Simulation summary

| Compound | Symmetry | Theory | Shortest Te–O distance [Å] | Shortest Pb–O distance [Å] | Shortest Hg–O distance [Å] |
|---|---|---|---|---|---|
| HgO6PbTe | P-31c | r2SCAN | 1.94 | 2.17 | 2.40 |